First-principles data

r2SCAN+D3(BJ) predicts that Ta2Se5 in Pmmn, No. 59 (-2% biaxial strain in the (001) plane) has a calculated Eg of 0.69 eV. PBE0 gives Cu2HgTiS4 in I-42m, No. 121 (+2.25% uniaxial strain along [100]) a calculated Eg of 1.94 eV.